{"formula": "cubic Ge5SiN8", "sg": "F-43m", "xc": "SevenNet-0 (machine-learned potential)", "E_f [eV/atom]": -0.13}
{"formula": "tetragonal LaSi2NbO8", "sg": "I-4m2", "case": "biaxial ε_∥ = +1.5%, (001) plane", "xc": "PBE", "strain perpendicular to the (001) plane [%]": -0.782}
{"formula": "orthorhombic TaTiGe2", "sg": "Pmm2", "xc": "PBEsol", "density ρ [g/cm^3]": 9.659, "⟨d_NN⟩ [angstrom]": 2.706, "unit-cell edge length a [angstrom]": 2.973, "b [angstrom]": 4.212, "cell length c [angstrom]": 5.135, "average distance from the Ge site to its 12 nearest neighbors [angstrom]": 2.842}
{"formula": "monoclinic WTa3C4", "sg": "P2/m", "xc": "r²SCAN", "calculated E_gap [eV]": 0.00}
{"formula": "rhombohedral TaTiCSi", "sg": "R3m", "xc": "MACE-MPA-0 (machine-learned potential)", "average volume per atom [Å^3/atom]": 13.5}
{"formula": "monoclinic Sn3Ge2SiN8", "sg": "Pm", "case": "+1.5% [100] uniaxial strain", "xc": "PBEsol", "remark": "doubtful", "hole effective mass (harmonic mean over directions) [mₑ]": 1.647}
{"formula": "GaAlO3", "sg": "R32", "xc": "PBE", "remark": "doubtful: it includes the strain energy of another functional's geometry", "E_f [eV/atom]": -2.38}
{"formula": "tetragonal In8CoEu2", "sg": "P4/mmm", "xc": "PBE+U", "average volume per atom [Å^3/atom]": 25.2}